Calculated properties

film of Pd7Se4 (100) on TiN (100)
functional: r²SCAN+rVV10
work of separation: 1.68 J/m²
shortest distance across: 2.03 Å
contact potential: 2.30 eV

LaSc0.75Y0.25O3/LaScO3 on BaSnO3(001)
functional: a dielectric-dependent hybrid + spin-orbit coupling
remark: this method failed a lab check: barrier for electrons
electron barrier from the first layer into the second: -0.127 eV

WSeTe on PtTe2
functional: r²SCAN+rVV10 with HSE06 band edges
remark: this method failed a lab check: barrier for holes
hole barrier from the lower sheet into the upper: 0.202 eV

Pnma Cr3C(010) on P21/c La2SiO5(010)
functional: r²SCAN+rVV10 with HSE06 band edges
remark: this method failed a lab check: a barrier's change between two metals on one substrate
electron barrier: 2.18 eV
hole barrier: 4.06 eV